Calculated properties

formula	space group	method	remark	formation energy per atom [eV/atom]
cubic Ti6Ir7Al16	Fm-3m, No. 225	optB88-vdW	doubtful: it includes the strain energy of another functional's geometry	-0.8
tetragonal Ta5W3	P4/mmm, No. 123	DFT-HSE06	doubtful: it includes the strain energy of another functional's geometry	-0.1
tetragonal HfFe4Ge6	I-42m, No. 121	DFT-PBEsol	-	-0.3
TaWMo4	Cmmm	DFT-r2SCAN	-	-0.1